Computed values

Task: estimate the vdW-DF2 result for O8Zn6Zr (Fm-3m).
Answer: lowest zone-center optical phonon frequency (negative if imaginary) -118.7 cm^-1